Computed values

compound & case & functional & remark & bond length d(Al-F) [angstrom] & shortest Al–N bond length [angstrom] & maximum Al–N bond length [angstrom] \\
\hline
AlN(0001) with a 3:4 ratio of adsorbed F to top-layer Al & surface Al atom (bonded to F and 3 N; 1.7 Å below the adsorbate-free surface's top heavy atom) beside intact adsorbed InMe3, at a coverage of 1.00/nm² & r²SCAN+rVV10 & the slab has an unscreened polarization field; partly dissociated, with a bond stretched by over 18%; at best metastable, as a reacted form is lower; a bond of the surface opens & 1.66 & 1.90 & 1.91 \\